With PBEsol, we obtain for Mn at the Σ5(001) twist GB in fcc Cu (substituting for Cu, 1.56 solute atoms per nm²) a magnetic moment of the Mn impurity of 3.75 μB. With PBEsol, we obtain for manganese occupying aluminum sites at a Σ7 (321)/[-111] symmetrical tilt boundary in NiAl with the CsCl structure (3.26 solute atoms per nm²) a magnetic moment of the Mn impurity of 3.43 μB. With LDA, we obtain for Mn substituting for Ti at the (101) twin boundary in C54 TiSi2 (1.24 solute atoms per nm², with a the shortest axis and c the longest) (remark: the functionals differ on the solute's moment) a magnetic moment of the Mn impurity of 0.00 μB.